At the LAK with a full core hole on r2SCAN geometries level, an O atom (neighbours Ga at 1.87 Å (which has 4 O), Ga at 1.89 Å (4 O), Ga at 2.03 Å (5 O), Zn at 2.49 Å (5 O)) in gallium zinc oxide (amorphous, 5 Ga per 1 Zn) (melt-quench model no. 8, without defects, 1 eV smearing, energy calibration from the experimental ZnO peak position) (remark: not checked against measurements; a learned potential made the glass) shows a cross section at the 1st of 3 maxima in the O K-edge NEXAFS spectrum of 1.13 Mb, a X-ray absorption cross-section σ at the 2nd of 3 O K-edge peaks of 0.80 Mb and an O K-edge XANES intensity at the top of peak 3 of 3 (as a cross section) of 0.37 Mb.
At the r²SCAN level, Al on Si's site next to Si on N's site in beta-Si3N4 [P63/m] (in its lowest form at each charge) (remark: the pair may not be bound; not checked against measurements) shows an algebraically smallest eigenvalue of P_ij, the elastic dipole tensor, in the -2 charge state with E_F at the valence-band edge (positive if the crystal expands) of 11.2 eV, an intermediate principal value of the elastic dipole tensor (positive = expansive) for charge state -2, Fermi level at the VBM of 27.5 eV and a largest principal value of the elastic dipole tensor in charge state -2 with the Fermi level at the VBM (positive for lattice expansion) of 35.0 eV.
According to PBEsol, Ti diffusion along the (10-13)[1-210] symmetric tilt grain boundary in hcp Ru (remark: the same calculation in r2SCAN missed its lab check) has an E_segr vs the solute in its ground-state site in bulk Ru (<0 = bound) of -0.44 eV.
At the one-shot HSE06 on r2SCAN+rVV10 orbitals and geometries level, free-standing TiO2 in the rutile structure (P42/mnm, (110) slab, thickness = 6 cation layers) (p(2×1), clean surfaces, 1 substitutional Be at Ti sites with 1 O vacancy per 38 Å² cell, dopants in the middle of the film) (remark: not checked against measurements; the k-mesh can miss a band edge) shows a surface ionization potential on the side where the vacuum level lies higher of 8.49 eV and an ionization potential (IP) at the face with the lower vacuum level of 8.39 eV.
According to r2SCAN-D4//ωB97X-D3(BJ), the gas-phase ion-pair formation e⁻ + PdCl2(tmeda) → PdCl2⁻ + tmeda⁺ + e⁻ (tmeda: tetramethylethylenediamine) (remark: not checked against measurements) has a thermodynamic threshold energy at 0 K of 6.06 eV.
According to PBEsol on r2SCAN geometries, an extra Rh atom in amorphous SiOₓ with x = 1.75 (charge +1, mean over cells) (remark: not checked against measurements; the glass is a bond-switching model; an electronic state is unsure) has a diffusion barrier for 10 Å of travel starting at the global-minimum site of 3.23 eV.
At the harmonic transition-state theory on RPBE//rev-vdW-DF2 level, the reaction Ni(PF3)4* → Ni(PF3)3* + PF3* on Al/Ni-terminated NiAl(110) precovered with 7.3 CH3 per nm² (1.64 nm² cell) (remark: may be too fast, as any rise to the separated fragments isn't counted; the reactant is unbound in this method, so this means little) shows a lg(k_fwd/s⁻¹) at 200 °C of -0.2, a lg(k_fwd/s⁻¹) at 300 °C of 2.3 and a lg(k_fwd/s⁻¹) at 400 °C of 4.1.
According to RPBE on rescaled rev-vdW-DF2 geometries, interstitial fluorine just below the molybdenum (100) surface (most stable subsurface site at depths of 2.15 to 4.3 Å, 1.3 F per nm²) (remark: the same calculation in rev-vdW-DF2 missed its lab check on pure metals) has an absorption energy E_abs of F referenced to HF(g) − 1/2 H2(g) (negative when exothermic) of 4.57 eV and a relative energy vs. surface F of 6.01 eV.
According to LAK on r2SCAN geometries, an O atom (bonded to 3 In; to 4 In without the defect; 1.90 Å from the defect) at an O vacancy (charge +2; the missing O was bonded to 4 In; nearest metals In at 2.3 Å, In at 2.5 Å, In at 2.5 Å, In at 2.7 Å and In at 3.7 Å) in a-In2O3 (remark: such values missed their lab check; a learned potential made the glass) has a C_Q(¹⁷O) of 5.12 MHz.
At the r²SCAN level, an O atom (bonded to 2 In and 1 Zn; 3.30 Å from the defect) at an O vacancy holding one H (charge -1; as H on metal; the missing O was bonded to 3 In and 1 Zn; nearest metals In at 1.8 Å, In at 2.3 Å, Zn at 2.7 Å, In at 3.7 Å and In at 3.8 Å) in indium zinc oxide (amorphous, 2 In per 1 Zn) (remark: such values missed their lab check; a learned potential made the glass; it may ionize in a larger cell; metals trap two of the electrons, and in HSE06 such forms are almost never as stable as charge +1) shows a C_Q(¹⁷O) of 4.10 MHz and an EFG asymmetry parameter η of 0.76.
According to rev-vdW-DF2, the decomposition of surface-bound Pt(CH3)2(CO)2 to surface-bound Pt(CH2)(CH3)(CO)2 and hydrogen adatom on Pt(111) has a transition-state C–H bond length for the bond being broken of 1.53 Å, a magnitude of the imaginary vibrational wavenumber at the saddle point, slab kept rigid of 766 cm⁻¹, a q_Bader(ads) at the TS of 0.01 e and a zero-point vibrational energy correction to the forward reaction barrier of -0.16 eV.
At the PBEsol on HSE06 geometries level, the Ge(Al)–Si(Al) pair in α-Al2O3 (charge +1, spin 1/2, about C1 symmetry, nucleus: O with 3 Al at 1.84 to 1.94 Å and 1 Ge at 2.14 Å, 2.14 Å from the atom with the most spin) (remark: this charge is never the stable one) shows a Fermi contact hyperfine coupling a_iso of ¹⁷O of -63.3 MHz, an anisotropic ¹⁷O hyperfine coupling constant b (A∥ = a + 2b) of -12.3 MHz, a ¹⁷O quadrupole coupling constant of 2.33 MHz and a Voronoi spin population of the atom of 0.080 electrons.
At the PBE0-D3(BJ)/SMD//B3LYP-D4 level, Si–Ge bond cleavage in SiH2(OH)-GeH3 (a cluster model of SiGe) by HF together with H3O⁺ in aqueous solution (associative route in 1 M pre-associated etchant with 3 extra explicit solvent waters, an alternative to the lowest-lying route located) (remark: this method missed its lab check; ωB97M-V's barriers for Ge and SiGe are far above those from measured etch rates) shows a Δ‡G at 25 °C (greatest increase from the reactants or any preceding local minimum) of 103.8 kJ mol⁻¹.
According to PBEsol on r2SCAN geometries, Os(Si) in Mo3Si [Pm-3n] (remark: not checked against measurements) has a defect formation energy of dissolved Os, chemical potentials fixed by bulk Os and bulk Si of 2.01 eV.
According to rev-vdW-DF2, the reaction Al(CH3)2Cl* → Al(CH3)Cl* + CH3* on Al-terminated Al3Ta(110) precovered with 8.6 CH3 per nm² (lateral cell area: 1.4 nm²) (remark: this method missed its lab check on clean surfaces' barriers; the layer has a lower arrangement that the search missed; the layer rearranges into a higher form than its reference, and a lower one may exist; the clean surface was searched harder than the layer; it binds differently on the clean surface; the clean surface's value is doubtful) has a ΔE_TS relative to the clean surface (gas-phase reference for both) of 3.43 eV.
At the rev-vdW-DF2//r2SCAN+rVV10 level, the reaction HF(g) → F(surface) + 1/2 H2(g) on clean Rh(100) surface after uptake of 20.9 F atoms/nm² (A = 1.15 nm² per surface cell) (remark: r2SCAN+rVV10 missed its lab check; a rebuilt layer, which a real surface needn't reach; its electronic state is in doubt; r2SCAN+rVV10's magnetism here may be an artefact) shows an average ΔE of reaction over the coverage range from zero to the present coverage of 0.45 eV.
According to DD-PBE0 on r2SCAN geometries, an interstitial Ta atom in amorphous hydrogenated silicon nitride, a-SiN:H, containing 20 at.% H (defect charge +4, E_F at mid-gap, mean over cells (lowest-energy site in each)) (remark: not checked against measurements; the glass is a bond-switching model; the guest binds to a flaw of the glass in some cells) has an E_sol vs. isolated Ta atom of -1.88 eV.
At the r²SCAN level, the N(O)–Ta(Sn) pair in rutile SnO2 (charge 0, Cs symmetry, local vibrational mode: the only one) shows a KE(defect N)/KE(mode) of 0.79, a kinetic energy distribution (KED) fraction for one oxygen atom in the vicinity of the defect of 0.06 and an angle between the c axis and the displacement of the defect N atom of 58 °.
At the r²SCAN level, the P(Te)–V(Te) pair in ZnTe (charge +1, Cs symmetry, local vibrational mode: the 2nd highest of 4) shows a harmonic frequency ω of 351 cm⁻¹ and an ω_harm (64-site cell, 1 k-point) of 353 cm⁻¹.
At the HSE06 ΔSCF on r2SCAN+rVV10 geometries level, a surface N atom (bonded to 3 Al, and to C of the adsorbate; 0.1 Å below the adsorbate-free surface's top heavy atom) beside intact adsorbed CoCp(CO)2 on clean AlN(10-10) surface (coverage 1.08 × 10¹⁴ cm⁻²) (remark: its lab check passed, but had no case like this) shows a BE(N 1s) relative to E_vac of the surface prior to adsorption (single-line experimental calibration) of 402.53 eV and a N 1s binding energy shift relative to the substrate peak of 1.41 eV.
According to r2SCAN+rVV10//rev-vdW-DF2, the decomposition of SiH2I2* to SiHI2* + H* over silicon-terminated TaSi2(10-12) with preadsorbed iodine (6.5 atoms/nm²) (lateral cell area: 1.53 nm²) (remark: the same calculation in rev-vdW-DF2 missed its lab check on clean surfaces' barriers; the barrier may be far too high, as the path may not begin at the reactant's lowest pose; the surface itself rearranges; the search may have missed a lower arrangement of the layer; a lower path, on which other bonds change too, may exist; it binds differently on the clean surface; the clean surface's value is doubtful) has a ΔE_TS relative to the clean surface (gas-phase reference for both) of 3.09 eV.
At the r²SCAN level, an O atom (bonded to 2 In and 1 Zn; 3.42 Å from the defect) at an O vacancy (charge 0; the missing O was bonded to 3 In and 1 Zn; nearest metals In at 2.1 Å, In at 2.1 Å, Zn at 2.6 Å, In at 2.9 Å and Zn at 3.7 Å) in amorphous In-Ga-Zn-O (In:Ga:Zn = 10:1:1) (remark: such values missed their lab check; a learned potential made the glass) shows a C_Q(¹⁷O) of 4.47 MHz and an EFG asymmetry parameter η of 0.61.
At the RPBE on rescaled r2SCAN geometries level, a suspended (0001)-oriented film, 3.1 nm in thickness, of Pd2Al3 [P-3m1] (30 atomic planes, Al termination top and bottom, bulk-truncated d_12(Al–Pd) = 1.02 Å, 300 K, I ∥ [1-100]) (remark: not checked against measurements) shows a ballistic conductance per unit width at E − E_F = -0.2 eV of 22.8 G₀/nm, a ballistic conductance per unit width at E − E_F = -0.1 eV of 23.0 G₀/nm, a ballistic conductance per unit width at E − E_F = +0.1 eV of 20.2 G₀/nm and a ballistic conductance per unit width at E − E_F = +0.2 eV of 20.1 G₀/nm.
At the ωB97M-V/C-PCM//B3LYP-D4 level, the aqueous cleavage of the Sn-O bond of Sn(OH)3-OSn(OH)3 (a cluster model of SnO2) by acid hydrolysis with H3O⁺ (4 further explicit waters, etchant at 1 mol/L, hydrolysis) (remark: this method missed its lab check; the change with temperature is unreliable; the metal has fewer neighbors than in many solids, so may react far more easily than its film; the metal may hold too few waters; ωB97M-V's barriers on metals are below measured ones; forms with a further bridge, which can be much lower, were left out) shows a log10 k (Eyring, per bond, k in s⁻¹, 80 °C, 1 M etchant) of 4.8 and a log10 k (Eyring, per bond, k in s⁻¹, 160 °C, 1 M etchant) of 6.3.
According to RPBE//rev-vdW-DF2, the reaction Si3H8* + F* → SiH3SiH2SiH2* + HF* on Si-terminated PtSi(011) (axes b < a < c) precovered with 5.1 F per nm² (lateral cell area: 1.58 nm²) (remark: the clean surface's value is doubtful) has a ΔE_TS relative to the clean surface (gas-phase reference for both) of 1.52 eV.
According to PBE0-D3(BJ)/SMD//B3LYP-D4 with no outer waters and a literature proton hydration energy, [Mg(NO3)(H2O)5]⁺(aq) = [Mg(NO3)(OH)(H2O)4](aq) + H⁺(aq) (ligand, in any protonation state: nitrate) (remark: the same calculation in ωB97M-V/SMD missed its lab check; the method's mean absolute error on like measurements is 4.1 log units) has a dissociation constant (pKa, 25 °C) of 14.2.
At the r2SCAN+rVV10 level, a surface Ge atom (bonded to 3 Ge, and to C of the adsorbate; 0.6 Å below the adsorbate-free surface's top heavy atom; one of 2 alike) beside intact adsorbed Ru(EtCp)2 on bare (100)-oriented germanium surface with asymmetric dimers in a primitive (2×2) pattern (coverage 0.78 × 10¹⁴ cm⁻²) (remark: partly dissociated, with a bond stretched by over 18%) shows a minimum Ge–Ge bond length of 2.43 Å, a Ge-Ge bond length (max) of 2.59 Å and a Ge(surface)-C(adsorbate) bond distance of 2.34 Å.
According to r²SCAN, a free-standing 1.24 nm thick (111) film of Cu [Fm-3m] (6 atomic layers, with 9 Cl atoms/nm² adsorbed in an ordered layer on the top face) has a relaxed d_1,2 (top layer = 1) of 2.040 Å, a relaxed d_2,3 (top layer = 1) of 2.076 Å and a relaxed d_3,4 (top layer = 1) of 2.075 Å.
According to rev-vdW-DF2, the band of the Al-O stretch of O bonded to Al and two Zn (mixed with the skeletal bend at Zn bonded to four O; one mode per cell) at the reacting site before the step O-H* + O-AlCl2* → (O)2AlCl* + HCl (earlier: AlCl3 monomer binds at O-H and loses Cl as HCl) on amorphous InGaZnO4 with 6.9 OH per nm² (1.2 nm² cell) (remark: one small patch, and a learned potential made the glass; other bonds also changed, which the equation doesn't show) has an avg. bond length (stretching bonds) of 1.742 Å.
At the r2SCAN on PBEsol geometries level, Cu randomly substituted for W in W [Im-3m] (6.0 defects per 100 lattice sites) shows an approximate W share of the projected DOS at the Fermi level of 95 % and an approximate Cu share of the projected DOS at the Fermi level of 5 %.
According to r2SCAN with half a core hole, an O atom (neighbours Ga at 1.80 Å (which has 4 O), Ga at 1.83 Å (4 O), Ga at 1.92 Å (5 O)) in a-Ga2O3 (melt-quench model no. 5, without defects, 1 eV smearing, energy calibration from the experimental ZnO peak position) (remark: not checked against measurements; a learned potential made the glass) has a cross section at the 1st of 3 maxima in the O K-edge NEXAFS spectrum of 1.12 Mb, a X-ray absorption cross-section σ at the 2nd of 3 O K-edge peaks of 1.14 Mb and an O K-edge XANES intensity at the top of peak 3 of 3 (as a cross section) of 0.61 Mb.
According to ωB97M-V//r2SCAN+rVV10 with a CCSD(T) cluster correction, the ligand transfer F* + SOCl2 → Cl* + SOFCl, which hands Cl to a top Si atom (originally bonded to 3 O and 1 F) on amorphous SiO2 (4.1 F nm⁻²) (A = 1.45 nm² per surface cell) (remark: not checked against measurements; one patch of a glass that a learned potential made; the surface is metastable, as it has a lower form) has an adsorption energy E_ads prior to reaction, with negative values for exothermic adsorption of -0.49 eV, an energy of reaction between the separated reactants and the separated products of 0.54 eV, an energy of the adsorbed products relative to the separated reactants, before desorption of 0.11 eV and a product desorption energy of 0.43 eV.